DFT results

## the Σ31 (651)[-111] symmetric tilt grain boundary in bcc Ta
r2SCAN results
remark: not checked against measurements
Griffith work of fracture of the perfect crystal on the boundary planes: 5.46 J/m^2

## Σ7 (21-30)[0001] symmetric tilt grain boundary in hcp Ti
r2SCAN results
remark: not checked against measurements
Griffith work of fracture of the perfect crystal on the boundary planes: 4.10 J/m^2

## the Σ5 (001) twist grain boundary in bcc Fe
r2SCAN results
remark: not checked against measurements
Griffith work of fracture of the perfect crystal on the boundary planes: 4.68 J/m^2

## Σ53 (6-41)[11-2] symmetric tilt grain boundary in diamond-cubic Si
r2SCAN results
remark: not checked against measurements
Griffith work of fracture of the perfect crystal on the boundary planes: 3.38 J/m^2